When MgLi2GeS4 [I-42m, no. 121] is calculated with DFT-PBEsol (remark: doubtful), the lattice constant c is 11.03 Å.
When Ta3WS6 [R3, no. 146] (under uniaxial strain of +1.6% in the [11-20] direction) is calculated with DFT-r2SCAN, the lattice constant c is 18.25 Å, the density is 8.670 g/cm³, the mean distance to the nearest neighbour is 2.427 Å, the shortest distance from S to its first shell of neighbours is 2.398 Å, the longest distance from S to its first shell of neighbours is 2.546 Å and the mean transverse strain is -0.752 %.
When CaFeIrGe2 [I-4m2, no. 119] (-0.75% isotropic strain within the (100) plane) is calculated with DFT-r2SCAN, the lattice constant c is 10.63 Å, the density is 8.260 g/cm³, the mean distance to the nearest neighbour is 2.583 Å, the shortest distance from Fe to its first shell of neighbours is 2.445 Å, the longest distance from Fe to its first shell of neighbours is 2.459 Å and the strain normal to the (100) plane is 0.666 %.
When Sr3Sc2O7 [I4/mmm, no. 139] is calculated with DFT-r2SCAN (remark: doubtful: two programs disagree under PBEsol), the lattice constant c is 20.80 Å.
We ran DFT-PBEsol on BaSr2Ti3O9 [P4/mmm, no. 123] (+1% isotropic strain within the (100) plane) and found that its lattice constant c is 11.88 Å, its density is 5.433 g/cm³, its mean distance to the nearest neighbour is 2.122 Å, its shortest distance from Ba to its first shell of neighbours is 2.779 Å, its longest distance from Ba to its first shell of neighbours is 2.848 Å and its strain normal to the (100) plane is -0.615 %.
When GdNi2P2 [I4/mmm, no. 139] (under uniaxial strain of -1.6% in the [100] direction) is calculated with DFT-PBEsol, the lattice constant c is 9.382 Å, the density is 8.160 g/cm³, the mean distance to the nearest neighbour is 2.379 Å, the shortest distance from Ni to its first shell of neighbours is 2.239 Å, the longest distance from Ni to its first shell of neighbours is 2.261 Å and the mean transverse strain is 0.406 %.
We ran DFT-HSE06 on Ba2GaNbO6 [P4/mmm, no. 123] (under uniaxial strain of -2.4% in the [100] direction) and found that its lattice constant c is 8.254 Å, its density is 6.783 g/cm³, its mean distance to the nearest neighbour is 2.119 Å, its shortest distance from Ba to its first shell of neighbours is 2.711 Å, its longest distance from Ba to its first shell of neighbours is 3.024 Å and its mean transverse strain is 0.763 %.
We ran DFT-r2SCAN on Ni6SiGe [P4/mmm, no. 123] (under uniaxial strain of -2% in the [100] direction) and found that its lattice constant c is 7.051 Å, its density is 8.818 g/cm³, its mean distance to the nearest neighbour is 2.434 Å, its shortest distance from Si to its first shell of neighbours is 2.423 Å, its longest distance from Si to its first shell of neighbours is 2.463 Å and its mean transverse strain is 0.733 %.
We ran DFT-r2SCAN on La3Y2LuO9 [P3m1, no. 156] (-1.5% isotropic strain within the (10-10) plane) and found that its lattice constant c is 17.60 Å, its density is 6.883 g/cm³, its mean distance to the nearest neighbour is 2.317 Å, its shortest distance from Y to its first shell of neighbours is 2.245 Å and its strain normal to the (10-10) plane is 2.186 %.
When AlGa [R-3m, no. 166] (-0.5% isotropic strain within the (0001) plane) is calculated with DFT-r2SCAN (remark: doubtful: the k-mesh, or the interpolation on it, may be too coarse), the lattice constant c is 13.40 Å, the density is 4.882 g/cm³, the mean distance to the nearest neighbour is 2.797 Å, the shortest distance from Ga to its first shell of neighbours is 2.797 Å and the strain normal to the (0001) plane is 0.313 %.
We ran DFT-HSE06 on Fr2NaLiSe2 [P-4m2, no. 115] (under uniaxial strain of -1.5% in the [100] direction) and found that its lattice constant c is 8.261 Å, its density is 5.370 g/cm³, its mean distance to the nearest neighbour is 3.117 Å, its shortest distance from Na to its first shell of neighbours is 2.832 Å, its longest distance from Na to its first shell of neighbours is 2.857 Å and its mean transverse strain is 0.402 %.
As measured, unstrained CdSnP2 (chalcopyrite, I-42d) has a = 5.9, c = 11.518 Å (298 K) and a density of 4.86 g/cm³ (from lattice constants). We ran DFT-HSE06 on chalcopyrite cadmium tin phosphide (+1% isotropic strain within the (100) plane) and found that its lattice constant c is 11.70 Å, its density is 4.733 g/cm³, its mean distance to the nearest neighbour is 2.539 Å, its shortest distance from P to its first shell of neighbours is 2.522 Å, its longest distance from P to its first shell of neighbours is 2.590 Å and its strain normal to the (100) plane is -1.087 %.
When ScNbRuIn [P4mm, no. 99] (under uniaxial strain of +0.8% in the [100] direction) is calculated with DFT-r2SCAN, the lattice constant c is 7.836 Å, the density is 7.827 g/cm³, the mean distance to the nearest neighbour is 2.807 Å, the shortest distance from Nb to its first shell of neighbours is 2.687 Å, the longest distance from Nb to its first shell of neighbours is 2.687 Å and the mean transverse strain is -0.232 %.
When Hf5N4 [I4/m, no. 87] (-2.4% isotropic strain within the (110) plane) is calculated with DFT-r2SCAN, the lattice constant c is 4.448 Å, the density is 14.15 g/cm³, the mean distance to the nearest neighbour is 2.190 Å, the shortest distance from N to its first shell of neighbours is 2.165 Å, the longest distance from N to its first shell of neighbours is 2.287 Å and the strain normal to the (110) plane is 1.895 %.
When Ti2TaNbCo12 [P4/mmm, no. 123] (under uniaxial strain of +0.8% in the [100] direction) is calculated with DFT-r2SCAN, the lattice constant c is 3.562 Å, the density is 9.780 g/cm³, the mean distance to the nearest neighbour is 2.510 Å, the shortest distance from Co to its first shell of neighbours is 2.502 Å, the longest distance from Co to its first shell of neighbours is 2.564 Å and the mean transverse strain is -0.264 %.
We ran DFT-r2SCAN on In3Ga2As3Sb2 [I-4m2, no. 119] (under uniaxial strain of -0.8% in the [100] direction) and found that its lattice constant c is 30.78 Å, its density is 5.534 g/cm³, its mean distance to the nearest neighbour is 2.610 Å, its shortest distance from Ga to its first shell of neighbours is 2.534 Å and its longest distance from Ga to its first shell of neighbours is 2.642 Å.
We ran DFT-r2SCAN on Pd3Zn2In [P4/mmm, no. 123] (under uniaxial strain of -1.2% in the [100] direction) and found that its lattice constant c is 9.902 Å, its density is 10.31 g/cm³, its mean distance to the nearest neighbour is 2.673 Å, its shortest distance from Pd to its first shell of neighbours is 2.637 Å, its longest distance from Pd to its first shell of neighbours is 3.075 Å and its mean transverse strain is 0.586 %.
We ran r²SCAN+D3(BJ) on C4H5BrN2O [P-1, no. 2] (remark: doubtful: two programs disagree under rVV10) and found that its lattice constant c is 7.296 Å.
We ran DFT-r2SCAN on Sc2CoAl4Ge2 [I4/mmm, no. 139] (-3.6% isotropic strain within the (100) plane) and found that its lattice constant c is 18.09 Å, its density is 4.671 g/cm³, its mean distance to the nearest neighbour is 2.478 Å, its shortest distance from Ge to its first shell of neighbours is 2.646 Å, its longest distance from Ge to its first shell of neighbours is 2.825 Å and its strain normal to the (100) plane is 1.726 %.
We ran DFT-r2SCAN on Li2BaSiO4 [I-42m] (-1% biaxial strain in the (100) plane) and found that its lattice constant c is 6.958 Å, its density is 4.144 g/cm³, its mean distance to the nearest neighbour is 1.872 Å, its shortest distance from Li to its first shell of neighbours is 2.069 Å, its longest distance from Li to its first shell of neighbours is 2.118 Å and its strain normal to the (100) plane is 0.929 %.
When Li7TaO6 [R3] (-0.5% biaxial strain in the (10-10) plane) is calculated with DFT-HSE06, the lattice constant c is 14.50 Å, the density is 4.248 g/cm³, the mean distance to the nearest neighbour is 1.912 Å, the shortest distance from O to its first shell of neighbours is 1.848 Å, the longest distance from O to its first shell of neighbours is 2.080 Å and the strain normal to the (10-10) plane is 0.400 %.
We ran DFT-r2SCAN on PbMn2F6 [P-31m, no. 162] (spin-unpolarized) (remark: doubtful) and found that its lattice constant c is 5.763 Å.
We ran DFT-r2SCAN on K3In2Br5 [I4/mmm, no. 139] (-2.4% isotropic strain within the (100) plane) and found that its lattice constant c is 32.28 Å, its density is 3.516 g/cm³, its mean distance to the nearest neighbour is 3.222 Å, its shortest distance from In to its first shell of neighbours is 3.228 Å, its longest distance from In to its first shell of neighbours is 3.306 Å and its strain normal to the (100) plane is 2.293 %.
We ran DFT-r2SCAN on Y2RuZnC [P4/mmm, no. 123] (+1% isotropic strain within the (100) plane) and found that its lattice constant c is 3.909 Å, its density is 6.131 g/cm³, its mean distance to the nearest neighbour is 2.405 Å, its shortest distance from C to its first shell of neighbours is 1.954 Å, its longest distance from C to its first shell of neighbours is 1.954 Å and its strain normal to the (100) plane is -0.331 %.